First-principles data

Nb2MoO6 (P-31m) by MS-PBEl => electronic density of states near the Fermi level (within about 0.2 eV) 0.702 states/eV per atom
β-ZrSi (Cmcm) by OFR2 => electronic density of states near the Fermi level (within about 0.2 eV) 0.273 states/eV per atom, average band velocity magnitude at E_F 4.790 10⁵ m/s
V3Pd (Pm-3m) by LAK => electronic density of states near the Fermi level (within about 0.2 eV) 1.558 states/eV per atom, average band velocity magnitude at E_F 2.711 10⁵ m/s
Mg2PdO3 (Immm), +2.25% shear strain between [100] and [010] by vdW-DF => electronic density of states near the Fermi level (within about 0.2 eV) 0.691 states/eV per atom, ΔE vs. the undeformed cell 1.337 meV per atom, σ_shear 1.744 GPa
Ni2CuAl5 (Imm2) by r²SCAN => electronic density of states near the Fermi level (within about 0.2 eV) 0.366 states/eV per atom
Ir3Te2 (R32), using the Pt3Te2 cell parameters by GGA-PBEsol => electronic density of states near the Fermi level (within about 0.2 eV) 0.799 states/eV per atom
GeSe (P63/mmc), biaxially strained by +2.4% in the (10-10) plane by DFT-LDA => electronic density of states near the Fermi level (within about 0.2 eV) 0.252 states/eV per atom, average band velocity magnitude at E_F 5.583 10⁵ m/s, ΔE vs. the undeformed cell 8.788 meV per atom, ⟨σ_∥⟩ (tension positive) 2.732 GPa
SnPAs2 (R3m) by HISS => electronic density of states near the Fermi level (within about 0.2 eV) 0.291 states/eV per atom, average band velocity magnitude at E_F 7.048 10⁵ m/s
Y4CoCuS2 (Amm2), biaxially strained by -1.5% in the (001) plane by GGA-PBEsol => electronic density of states near the Fermi level (within about 0.2 eV) 0.631 states/eV per atom, ΔE vs. the undeformed cell 6.154 meV per atom, ⟨σ_∥⟩ (tension positive) -3.156 GPa
ZrFe2In (P4/mmm) by MS0 => electronic density of states near the Fermi level (within about 0.2 eV) 0.552 states/eV per atom, average band velocity magnitude at E_F 4.322 10⁵ m/s, spin polarisation of the electronic states near the Fermi level -3.64 %, largest local magnetic moment (spin contribution) 2.314 μB
AgCu4AuSn2 (Pmm2) by DFT-LDA => electronic density of states near the Fermi level (within about 0.2 eV) 0.266 states/eV per atom
CoAgCuAl5 (P3m1) by M06-SX => electronic density of states near the Fermi level (within about 0.2 eV) 0.202 states/eV per atom